Calculated properties

hydrogenated amorphous silicon, with 10% H (modelled as H12Si108), reaction Si-Si + HBr → Si-Br + H-Si of one molecule with one Si-Si bond, at one 2.29 Å bond picked as typical, with the attacked Si bonded to 1 H and 3 Si, and the leaving Si to 4 Si at angles of 103°, 113° and 123° to the bond; PBE0-D3(BJ) on r²SCAN+rVV10 geometries (remark: a learned potential made the glass; the attacked bond doesn't fully break); computed gap of the cell at Γ (at the transition state): 2.17 eV; computed gap of the cell at Γ (in the product): 2.11 eV
amorphous multicomponent oxide with In, Ga and Zn cations in a mole ratio of 1:4:1, O atom (bonded to 2 Ga and 1 Zn; 3.91 Å from the defect) at interstitial H (charge -1; as a hydroxyl; nearest metals Ga at 2.3 Å, Ga at 2.4 Å, Ga at 2.6 Å, Ga at 2.7 Å and Ga at 2.8 Å); LAK on r²SCAN geometries (remark: such values missed their lab check; a learned potential made the glass; metals trap two of the electrons, and in HSE06 such forms are almost never as stable as charge +1; includes a lasting rearrangement of the glass); quadrupole coupling C_Q of ¹⁷O: 5.30 MHz
C substituting for O, with H added, near the a-Al2O3/a-In3GaZn2O8 interface, 2.3 Å into the amorphous In3GaZn2O8 from interface 1; DFT (r2SCAN) (remark: one site in one model; one charge is only metastable; the glass itself may hold the carrier; includes a wider rearrangement of the stack; its depth differs with its charge; the same calculation in HSE06 missed its lab check); transition level above valence band of amorphous In3GaZn2O8 (+1/0): 1.67 eV
amorphous HfO2 with 6.7 OH per nm², C atom (in CH3Cl2Si; bonded to 3 H and Si) of reacted SiMeCl3 (split into CH3Cl2Si (on O) and Cl (on Hf)), coverage 0.84 per nm²; r²SCAN on r²SCAN+rVV10 geometries (remark: one small patch, and a learned potential made the glass; other products may be lower); Bader charge of C (ground state): -0.80 e; Bader charge of C (with the core hole, counting its charge): -1.44 e; adsorbate's gain of Bader electrons with the core hole (which overstates the charge transfer): 0.12
alpha-Al2O3 in R-3c, interstitial Cu, net spin 1 μB at charge 0 and 0 μB at charge -1, in a metastable form at charge -1; hybrid DFT (HSE06) (remark: one charge is never the lowest (negative U); such barriers missed their lab check, and real ones can be far lower); classical capture barrier from the configuration-coordinate curves (electron capture at charge 0): 0.08 eV; Marcus capture barrier (electron capture at charge 0): 0.07 eV
amorphous ternary oxide containing indium and gallium in a mole ratio of 3 to 1, In atom (neighbours O at 2.09, 2.09, 2.16, 2.20, 2.33 and 2.43 Å; nearest metal Ga at 3.33 Å), defect-free, quenched sample 7; HSE06 ΔSCF on r²SCAN geometries (remark: not checked against measurements; a learned potential made the glass); core-level In 3d binding-energy shift (relative to its element's mean in the defect-free film): -0.11 eV
amorphous multicomponent oxide with In, Ga and Zn cations in a mole ratio of 5:1:3, Ga atom (bonded to 4 O; 3.08 Å from the defect) at an O vacancy holding one H (charge -1; as H on metal; the missing O was bonded to 4 In; nearest metals In at 1.8 Å, In at 1.9 Å, In at 2.1 Å, In at 2.8 Å and Ga at 3.7 Å); LAK on r²SCAN geometries (remark: such values missed their lab check; a learned potential made the glass; it may ionize in a larger cell; metals trap two of the electrons, and in HSE06 such forms are almost never as stable as charge +1); quadrupole coupling C_Q of ⁷¹Ga: -16.6 MHz
gas-phase ligand exchange Mo((CH3)3CN)2Cl2 + AlH3 → MoH((CH3)3CN)2Cl + AlH2Cl; ωB97X-D3(BJ); Mo-H distance (new bond in the first product): 1.70 Å; Mo-H Mayer bond order (new bond in the first product): 0.88; Hirshfeld charge on the Mo in the first product: 0.64 e; Al-Cl distance (new bond in the second product): 2.10 Å; Al-Cl Mayer bond order (new bond in the second product): 1.18; Hirshfeld charge on the Al in the second product: 0.52 e
vitreous As2Se3, reaction As-As + HCl → As-Cl + H-As of one molecule with one As-As bond, at one 2.52 Å bond picked as typical, with the attacked As bonded to 2 Se and 1 As, and the leaving As to 2 Se and 1 As at angles of 93° and 106° to the bond, at the transition state; r²SCAN+rVV10 (remark: a learned potential made the glass; other bonds change too; the highest of 4 saddles); Bader charge of the attacked As: 0.42 e; Bader charge of the leaving As: 0.43 e; Bader charge of the molecule's Cl: -0.64 e; Bader charge of the transferred H: -0.13 e
CuAl2 (copper dialuminide) in #140, B atoms dispersed at random in the lattice interstices, 2.9 per 100 lattice sites; DFT (PBEsol) (remark: the interstitials may not be on their most stable site); density of states at the Fermi level: 0.30 states/(eV atom)
monoclinic zirconium oxide in #14, defect pair of a La-on-Zr substitution and an O vacancy, charge 0, spin 1/2, on the O site with 3 Zr at a mean 2.09 Å, about C1 symmetry, nucleus: Zr with 6 O at 2.07 to 2.17 Å, 3.6 Å from the atom with the most spin; r²SCAN on HSE06 geometries; net spin on the atom (in its Voronoi cell): 0.242 electrons
bond-breaking step N2H4* → NH2NH* + hydrogen adatom on iridium (211) with a preadsorbed CH2CHCH2 density of 1.8 nm⁻², 1.09 nm² cell; harmonic transition-state theory on optB88-vdW//rev-vdW-DF2 (remark: the same calculation in rev-vdW-DF2 missed its lab check on clean surfaces' barriers; any barrier to entering the layer is left out); log10 of the reaction probability per collision from the gas (300 °C, if the layer doesn't block it): 0.0
polar orthorhombic Hf0.5Zr0.5O2 with Ce substituting for 12.5% of the cations, (111) film at -2% biaxial strain, one quasi-random Hf14Zr14Ce4O64 cell, uniform polarization reversal with the polar and spacer layers swapping roles; DFT (LDA) (remark: not checked against measurements); switching barrier: 18.4 meV per formula unit; energy of the reversed state relative to the start, with the dopants left in place: 3.9 meV per formula unit; spontaneous polarization (half the charge switched along c): 48.0 μC/cm²
amorphous ternary oxide containing indium and zinc in a mole ratio of 2 to 1, O atom (bonded to 2 In and 2 Zn; 2.90 Å from the defect) at interstitial H (charge +1; as a hydroxyl; nearest metals In at 2.6 Å, In at 2.6 Å, In at 2.6 Å, In at 2.7 Å and Zn at 2.8 Å); HSE06 on r²SCAN geometries (remark: such values missed their lab check; a learned potential made the glass; includes a lasting rearrangement of the glass); quadrupole coupling C_Q of ¹⁷O: -3.63 MHz
a-InGaZnO4 surface at a coverage of 6.9 OH/nm², band of the bend of OH bonded to two Zn (mixed with the bend of OH bonded to Ga and In; the lower in wavenumber of 2 such; one mode per cell) at the reacting site after the step O-H* + AlMe3 → O-AlMe2* + CH4, 1.2 nm² cell; r²SCAN+rVV10 (remark: not checked against measurements; one small patch, and a learned potential made the glass; the product may have lower forms); infrared intensity (per cell, field normal to the surface): 8.4 km/mol
the aqueous oxidation of the Ge-Si bond of GeH(SiH3)(OH)-SiH3 (a cluster model of SiGe) by ClO⁻, 3 further explicit waters, etchant at 1 mol/L, multistep oxidation; r²SCAN-D4/SMD//B3LYP-D4 (remark: this method missed its lab check; only the oxidant's O transfer was searched, and its Cl transfer may be much faster; ωB97M-V's barriers for Ge and SiGe are far above those from measured etch rates); Gibbs energy barrier at 25 °C (largest rise from the reactants or any minimum reached first): 35.6 kJ/mol; log10 of the Eyring rate per bond in s⁻¹ (25 °C, 1 mol/L of etchant): 6.6
oxygen vacancy near the a-ZrO2/a-Al2O3 interface, 5.4 Å into the amorphous ZrO2 from interface 1, total charge 0, reaction: the O vacancy + H2 → 2 H on its cations; HISS (remark: one path at one site in one model; the H2 is bound to the site; a doubtful saddle; no saddle lies above both ends; more than one step, with one saddle converged; not checked against measurements); energy of the transition state relative to the neutral site alone and H2 in the gas: 0.11 eV
solid Ti(C9H15N2)(C5H5)Cl2 (C9H15N2 has SMILES CC(C)c1cc(C(C)C)[n-]n1), molecular crystal, space group P21/c, 12 formula units per primitive cell; r²SCAN+rVV10//rev-vdW-DF2 (remark: the same calculation in rev-vdW-DF2 missed its lab check on differences between like compounds); static sublimation energy (no vibrations): 132.6 kJ/mol; sublimation enthalpy at 298 K (estimated as the static energy minus 2RT): 127.7 kJ/mol
fluorine incorporated in place of oxygen in an amorphous oxide of In, Ga and Zn in the atomic ratio 1:2:1, at an O site originally bonded to Ga at 1.95 Å, Ga at 1.98 Å, Zn at 2.03 Å, In at 2.16 Å, Fermi level at the conduction band minimum, against ½F2 and ½O2; HSE06 (relaxed in HSE06) (remark: a learned potential made the glass; not checked against measurements; one site in one model); formation energy (charge +1): -0.94 eV
Ti2N (dititanium nitride) in #136, B in an interstitial position, another low site, B takes a site of N and pushes that atom out, B next to 6 Ti, host N displaced off the lattice sites, 0.04 Å from the nearest ideal N site; DFT (r2SCAN); vibrational energy ħω of B in the fixed host (lowest of three modes): 67 meV; vibrational energy ħω of B in the fixed host (middle of three modes): 80 meV; vibrational energy ħω of B in the fixed host (highest of three modes): 85 meV
GaAs (gallium(III) arsenide) in #216, Cr replacing Ga at a full screw dislocation, Burgers vector 1/2⟨110⟩, line along ⟨110⟩, core structure: glide set, reconstructed with a double period, one defect per 16.0 Å of line; HSE06 on r²SCAN geometries (remark: the same calculation in r2SCAN missed its lab check in Si); binding energy to the dislocation (positive if they attract, Fermi level 0.17 eV above the valence band): 0.92 eV; binding energy to the dislocation (positive if they attract, Fermi level 1.16 eV above the valence band): 1.15 eV
molybdenum (110) (clean starting surface, added fluorine coverage 14.3 nm⁻²), recoil ejection of F from the surface, kick along the outward normal to the F atom, which has 2 F-Mo bonds to the surface and is outermost, 0.84 nm² cell at 0 K; r²SCAN molecular dynamics (remark: this method missed its lab check on differences between elements' cohesive energies); threshold recoil energy: 5.35 eV; ratio of the threshold recoil energy to the frozen-atom removal energy: 1.04
bare tetragonal W2N(001), of the β-Mo2N type, etch step CCl4(g) → C (on 5 W) + 4 Cl (each on 2 W) (CCl4 breaking its C-Cl bond), 1.46 nm² cell; r²SCAN+rVV10 (remark: not checked against measurements; the surface is metastable, as it has a lower form); reaction energy (from the separated reactants to the product): -11.67 eV
Ge(100)-(2×1) surface with one OH and one H per dimer (all OH on the same side of the dimer row), etch step (*Ge)2(*GeH)Ge(OH) + HCl(g) → (*Ge)2GeCl(OH) + *GeH2 (HCl breaking the Ge-Ge dimer bond), at the Ge that starts bonded to O at 1.80, Ge at 2.44, Ge at 2.45 and Ge at 2.51 Å, whose 2.51 Å bond breaks, 1.28 nm² cell; RPBE//r²SCAN+rVV10 (remark: not checked against measurements; a proton is already shared or passed in the adsorbed state); adsorption energy before reaction (negative if bound): -0.14 eV